First-principles data

Hf1 N2 Zr1 (space group P-3m1) by MACE-MPA-0 (machine-learned potential) -> volume 12.3 Å³ per atom